Simulation summary

With LDA (VWN), we obtain for an As dopant on a S site (next to 3 Cr) in CrMoS4 (P-6m2, no. 187) (x_As = 25%) (remark: doubtful: the moment doesn't fit the electron count, so bands are partly filled on this k-mesh) a total spin moment m_s of the cell of 0.890 μB and a largest atomic spin magnetic moment of 0.809 μB.